Within r2SCAN meta-GGA, a Zn atom (bonded to 4 O; 3.88 Å from the defect) at an O vacancy holding two H (charge 0; as two H on metals; the missing O was bonded to 1 Ga and 2 Zn; nearest metals Ga at 1.8 Å, Zn at 2.0 Å, Zn at 2.8 Å, In at 2.9 Å and Ga at 3.7 Å) in a-InGaZnO$_{4}$ at a low density of 4.75 g/cm³ (remark: such values missed their lab check; a learned potential made the glass) is found to have a zinc-67 quadrupolar coupling C_Q of -18.7 MHz and a quadrupolar asymmetry of 0.18.